DFT results

WC predicts that an ultrathin sheet of CdNiTiTe$_{4}$ (+0.5% biaxial strain in its plane) has an average DOS within approximately ±0.2 eV of the Fermi level of 0.818 states/eV per atom and a max. atomic spin moment m$_{s}$ of 0.009 Bohr magnetons. LDA gives Hf$_{3}$Zr$_{2}$C$_{2}$N$_{3}$ (R3m, rhombohedral) (+1.6% biaxial strain in the (0001) plane) an average DOS within approximately ±0.2 eV of the Fermi level of 0.246 states/eV per atom. LDA gives Ti3IrSi4 (Pm) (-2% uniaxial strain along [001]) an average DOS within approximately ±0.2 eV of the Fermi level of 0.536 states/eV per atom, an energy relative to the unstrained structure of 2.405 meV per atom and a uniaxial tensile stress (negative in compression) of -2.819 GPa. PBEsol+SOC gives Nb4AsP3 (C2) (remark: doubtful) an average DOS within approximately ±0.2 eV of the Fermi level of 0.127 states/eV per atom. r2SCAN+rVV10 predicts that Ni$_{2}$CuSn (F$\bar{4}$3m, cubic) (at 6 GPa) has an average DOS within approximately ±0.2 eV of the Fermi level of 0.503 states/eV per atom and an average v$_{F}$ of 6.723 10⁵ m/s. GGA-PBE gives Ti$_{4}$C$_{3}$N (R$\bar{3}$m, rhombohedral) (+1.5% biaxial strain in the (0001) plane, other dimensions held) an average DOS within approximately ±0.2 eV of the Fermi level of 0.204 states/eV per atom, an energy relative to the unstrained structure of 8.567 meV per atom and a mean in-plane stress (negative in compression) of 9.113 GPa. LDA predicts that beta′-AgZn (Pm$\bar{3}$m, cubic) (+2% uniaxial strain along [111]) has an average DOS within approximately ±0.2 eV of the Fermi level of 0.238 states/eV per atom, an average v$_{F}$ of 14.65 10⁵ m/s, an energy relative to the unstrained structure of 3.252 meV per atom and a uniaxial tensile stress (negative in compression) of 3.618 GPa. GGA-PBE gives PtPdSi$_{2}$ (P2$_{1}$/m, monoclinic) (+2.4% uniaxial strain along [001], other dimensions held) an average DOS within approximately ±0.2 eV of the Fermi level of 0.273 states/eV per atom. r2SCAN+rVV10 predicts that ordered FeS$_{0.5}$Se$_{0.5}$ (P4/nmm, tetragonal) (+3% biaxial strain in the (001) plane, other dimensions held) (remark: doubtful) has an average DOS within approximately ±0.2 eV of the Fermi level of 0.583 states/eV per atom. LAK gives ordered W$_{0.5}$Mo$_{0.5}$N (Pmm2, orthorhombic) (+1.5% uniaxial strain along [100]) an average DOS within approximately ±0.2 eV of the Fermi level of 0.524 states/eV per atom and an average v$_{F}$ of 5.519 10⁵ m/s. GGA-PBEsol predicts that RhNiCu (P3m1) (on the lattice of CoNiCu) has an average DOS within approximately ±0.2 eV of the Fermi level of 1.128 states/eV per atom, an average v$_{F}$ of 3.050 10⁵ m/s, a spin polarization near the Fermi level of -14.35 % and a max. atomic spin moment m$_{s}$ of 0.581 Bohr magnetons. RPBE predicts that L21 MnFe$_{2}$Si has an average DOS within approximately ±0.2 eV of the Fermi level of 0.981 states/eV per atom, an average v$_{F}$ of 1.360 10⁵ m/s, a spin polarization near the Fermi level of 97.73 % and a max. atomic spin moment m$_{s}$ of 2.381 Bohr magnetons.